Computed values

r2SCAN on HSE06 geometries gives Se on O's site in beta-Ga2O3 [C2/m] (charge +3, spin 1/2, on the O site with 3 Ga at a mean 1.91 Å, about C1 symmetry) (remark: this charge is never the stable one) a net spin magnetization summed over all Ga sites of 0.03 electrons, a net spin magnetization summed over all O sites of 0.43 electrons and a net spin magnetization summed over all Se sites of 0.54 electrons.
rev-vdW-DF2 gives (CH3)3CNH2* dissociation to (CH3)3CNH* + H* on O/Mo(110) with 10.7 O atoms/nm² (A = 1.12 nm²) (remark: this method missed its lab check on clean surfaces' barriers; the layer has a lower arrangement that the search missed; the barrier may be too high, as the path starts above the reactants' lowest state; the layer rearranges into a higher form than its reference, and a lower one may exist) an intrinsic activation energy of the surface step, from the adsorbed reactant of 1.36 eV and a ΔΔE_TS (covered − clean, each vs. gas phase) of 0.58 eV.
PBEsol on HSE06 geometries predicts that Ga on Si's site next to interstitial Li in α-quartz SiO2 [P3221] (charge -1, spin 1/2, about C1 symmetry, nucleus: O with 1 Si at 1.58 Å, 1 Li at 1.80 Å and 1 Ga at 2.11 Å, 2.11 Å from the atom with the most spin) (remark: this charge is never the stable one) has a ¹⁷O hyperfine coupling (Axx + Ayy + Azz)/3 of -137 MHz, an anisotropic ¹⁷O hyperfine coupling constant b (A∥ = a + 2b) of -18.6 MHz, a ¹⁷O quadrupolar coupling constant CQ of -2.35 MHz and an atomic spin population (Voronoi partitioning) of 0.134 electrons.
DFT-HSE06 gives Te_Sb in cubic GaSb (minimum-energy configuration at every charge state) (remark: not checked against measurements) an elastic dipole P at charge +1, Fermi level at the valence band maximum, with Pij = P δij (positive for expansion of the host) of 2.0 eV.
RPBE ΔSCF on r2SCAN+rVV10 geometries gives a surface Co atom (bonded to 7 Si, and to Hf of the adsorbate; 0.6 Å below the adsorbate-free surface's top heavy atom; one of 3 alike) beside reacted HfI4 (split into HfI3 (on Co and Si) and I (on Co and Si)) on pristine CoSi2(111) terminated by a complete Si–Co–Si triple layer (at a coverage of 0.91/nm²) (remark: its lab check passed, but had no case like this; other products may be lower) a binding energy offset of the cobalt 2p3/2 photoemission peak from the substrate's own peak of -0.11 eV.
ωB97M-V/SMD//B3LYP-D4 gives the Si(SiH3)F2-H + ClO⁻ reaction (aqueous Si-H oxidation, cluster model of Si) (3 extra explicit H2O, [etchant] = 1 M, multistep oxidation pathway) (remark: this method missed its lab check; only the oxidant's O transfer was searched, and its Cl transfer may be much faster) a ΔG‡ component at 25 °C from the electronic energy in vacuum of 64.6 kJ mol⁻¹, a solvation part of ΔG_act (continuum model, T = 25 °C) of -2.0 kJ mol⁻¹, a ZPE correction to the activation free energy at 25 °C of -6.1 kJ mol⁻¹, a thermal enthalpy contribution to the Gibbs free energy of activation at 25 °C of -0.3 kJ mol⁻¹ and a −TΔS contribution to ΔG‡ at 25 °C of 0.6 kJ mol⁻¹.
DFT-HSE06 predicts that a Ge vacancy with added 3 H near the interface of pseudomorphic Si0.5Ge0.5 on Si(001) (within Si0.5Ge0.5, 3.5 Å from interface no. 1) (remark: one site in one model; this method missed its lab check) has a (0/-1) charge transition level above the VBM of Si0.5Ge0.5 of 0.31 eV.
r2SCAN+rVV10 predicts that one Ar atom in TiSi2O6 in the amorphous state (at one cell's bottleneck, in a ring of 3 Ti, 3 Si and 6 O atoms, centred 2.11 Å from the nearest atom of the undisturbed glass, closest contact Ar to O 2.64 Å) (remark: not checked against measurements; a learned potential made the glass) has a percolation barrier for permeation through the glass, measured from the free gas of 1.48 eV, an energy barrier for diffusion along the easiest path through the glass (highest point minus lowest-energy site) of 1.76 eV and a ZPE-corrected minus uncorrected permeation barrier of 0.03 eV.